Calculated properties

Formula	Case	Functional	Remark	Interatomic distance between bonded C and O atoms [Å]	Interatomic distance between bonded C and Co atoms [Å]	Shortest C–Ti bond length to the surface [Å]	Maximum bond length r$_{max}$(C–Ti_surf) [Å]	Vertical distance above the highest heavy atom of the adsorbate-free surface [Å]
bare Ti(0001) surface	C atom (in C6H5CoO; bonded to O and Co, and to 3 Ti of the surface) of the adsorbed product of the step CoCp(CO)2 → Co(C5H5)(CO)* + CO*, θ = 0.84 nm⁻²	r2SCAN+rVV10	the product may have lower forms	1.40	1.88	2.05	2.14	1.2